Calculated properties

FeAl12Mo11O36 [Cm, #8] by r²SCAN+U → G-modulus 62 GPa, modulus of elasticity 162 GPa
Cs2Ti3O6 [P-1, #2] by r²SCAN → average volume per atom 21.9 Å³/atom